Calculated properties

In3Sb2 (space group P-3m1) / PET-OMat-S (machine-learned potential) / volume 31.9 Å³/atom